First-principles data

| Compound | Space group | System | Method | Result |
|---|---|---|---|---|
| Ca2 O5 Te1 | C2/c | at T = 600 K | r²SCAN | lattice thermal conductivity along the a axis within a single 100 nm grain 2.2 W/m-K; single-grain lattice thermal conductivity κl (b axis, 100 nm grain) 2.1 W/m-K; phonon thermal conductivity in the c direction inside one 100 nm grain 3.0 W/m-K |
| Ca2 O6 W1 Zr1 | P2_1/c | - | r²SCAN+U | F_vib including zero-point energy at 50 K 61 meV/atom; F_vib including zero-point energy at 100 K 59 meV/atom; F_vib including zero-point energy at 200 K 50 meV/atom; F_vib including zero-point energy at 298 K 33 meV/atom; F_vib including zero-point energy at 600 K -58 meV/atom; F_vib including zero-point energy at 1000 K -233 meV/atom |